DFT results

CuNiCr2O8 (space group C2/m), (110) surface, ending in O over Cr and 3 O
functional: r2SCAN+U
γ_surf: 0.57 J/m^2

CeCo3B2 (space group P6/mmm, hexagonal), (0001) surface plane, top layer a half layer of CeB2, then 3 Co
functional: r2SCAN
γ_surf: 2.42 J/m^2

Ni3Sn (space group Pmmn, orthorhombic), (0 1 0) surface plane, top layer a half layer of NiSn, then 2 Ni
functional: r2SCAN
γ_surf: 1.93 J/m^2

Nb (space group Im-3m), (100) surface, ending in Nb over Nb
functional: r2SCAN
γ_surf: 2.43 J/m^2
experiment: Nb (Im-3m): mean surface energy 2.1 J/m² (high temperature, near melting point)